hydroxylated (-111) face of monoclinic-phase HfO2 bearing 2.3 terminal and 2.3 bridging OH groups per square nanometer, surface Hf atom (bonded to 6 O, and to N of the adsorbate; 1.5 Å below the adsorbate-free surface's top heavy atom) beside the adsorbed product of the step O-H* + O-Zr(NMe2)3* → (O)2Zr(NMe2)2* + HNMe2 (earlier: Zr(NMe2)4 binds at O-H and loses NMe2 as HNMe2), areal coverage of 0.76 per square nanometer / HSE06 ΔSCF on r2SCAN+rVV10 geometries (remark: its lab check passed, but had no case like this; the product may have lower forms; less sure for a transition metal in a compound) / Hf 4f7/2 relative binding energy (substrate line set to zero) -0.07 eV